Calculated properties

Crystal	Symmetry	Case	Functional	Density of states within about 0.2 eV of the Fermi energy [states/eV per atom]
Ti2Ag(001) surface	I4/mmm	11.9 Å film	LDA	1.590